First-principles data

- alpha-cristobalite SiO$_{2}$ (101) surface carrying 4.9 × 10¹⁴ single silanols/cm², band of the Si-O stretch of OH bonded to Ru and Si (one mode per cell) at the reacting site after the step O-Ru(C5H5)* + HCOOH → O-Ru(O2CH)* + CpH (earlier: RuCp2 binds at O-H and loses Cp as CpH), 1.6 nm² cell: r²SCAN+rVV10 (remark: the product may have lower forms) avg. bond length (stretching bonds) 1.681 Å, Cartesian force constant of the bonded pair projected onto the bond axis 18.4 eV/Å²